## CdPbSeTe (P4/nmm), at 2 gigapascals
MS-B86bl results
remark: doubtful
reflectance at 589 nm: 56.04 %
refractive index at 589 nm: 5.034
extinction coefficient at 589 nm: 3.066

## L10 IrNb, -1% [001] uniaxial strain
MN12-L results
reflectance at 589 nm: 54.19 %
refractive index at 589 nm: 4.617
extinction coefficient at 589 nm: 2.960
refractive index at 193 nm: 1.352
extinction coefficient at 193 nm: 2.826

## Ca2CdSn (Fm-3m)
r²SCAN results
reflectance at 589 nm: 58.34 %
refractive index at 589 nm: 2.146
extinction coefficient at 589 nm: 3.272
refractive index at 193 nm: 0.669
extinction coefficient at 193 nm: 1.597

## NiPt3Si8 (Pm-3m), under biaxial strain of +2.4% in the (110) plane, other dimensions fixed
GGA-PBEsol results
reflectance at 589 nm: 45.08 %
extinction coefficient at 193 nm: 2.498

## BiCa2O6Sn (R3)
r²SCAN results
reflectance at 589 nm: 20.30 %
refractive index at 589 nm: 2.535
extinction coefficient at 589 nm: 0.477
refractive index at 193 nm: 1.808
extinction coefficient at 193 nm: 0.556

## HgPb2S4Sn (Pmm2)
SCAN results
reflectance at 589 nm: 44.77 %
extinction coefficient at 589 nm: 1.764
refractive index at 193 nm: 1.118
extinction coefficient at 193 nm: 1.657

## Hf8SiC3 (R-3m)
r²SCAN results
reflectance at 589 nm: 47.04 %
refractive index at 589 nm: 2.743
extinction coefficient at 589 nm: 2.590
refractive index at 193 nm: 1.980
extinction coefficient at 193 nm: 1.802

## AlGaO3 (Pnma), lattice fixed to that of ScAlO3
HSE06+BSE results
reflectance at 589 nm: 12.03 %
refractive index at 589 nm: 2.062

## AlBeIrZr (P-43m)
GGA-PBEsol results
reflectance at 589 nm: 46.01 %
refractive index at 589 nm: 4.418
extinction coefficient at 589 nm: 1.837
refractive index at 193 nm: 1.738
extinction coefficient at 193 nm: 2.733

## Zr2S3 (C2/m)
r²SCAN results
reflectance at 589 nm: 32.26 %
refractive index at 589 nm: 1.406
extinction coefficient at 589 nm: 1.585
refractive index at 193 nm: 2.281
extinction coefficient at 193 nm: 1.706

## CaO12V7 (Im-3)
r²SCAN results
reflectance at 589 nm: 5.272 %
refractive index at 589 nm: 1.560
extinction coefficient at 589 nm: 0.183
refractive index at 193 nm: 1.951
extinction coefficient at 193 nm: 1.253

## monoclinic Ba2BiO6Ta, +0.75% [001] uniaxial strain
G0W0+BSE results
reflectance at 589 nm: 16.84 %
refractive index at 589 nm: 2.392

## PbTe (Pm-3m)
GGA-PBEsol results
reflectance at 589 nm: 62.42 %
refractive index at 589 nm: 4.168
extinction coefficient at 589 nm: 4.202
refractive index at 193 nm: 0.770
extinction coefficient at 193 nm: 2.130
experiment: PbTe (Fm-3m): refractive index = 5.66 (at 10000 nm, 300 K)

## C49 Si2Zr
MVS results
reflectance at 589 nm: 51.74 %
refractive index at 589 nm: 4.094
extinction coefficient at 589 nm: 2.826
refractive index at 193 nm: 1.910
extinction coefficient at 193 nm: 2.809
experiment: refractive index = 3.544

## BiLaO6SrZr (R3)
HSE06+BSE results
reflectance at 589 nm: 14.89 %
refractive index at 589 nm: 2.257

## AgCuO4Se (I-4)
r²SCAN results
reflectance at 589 nm: 14.96 %
refractive index at 589 nm: 2.015
extinction coefficient at 589 nm: 0.622
refractive index at 193 nm: 1.741
extinction coefficient at 193 nm: 0.871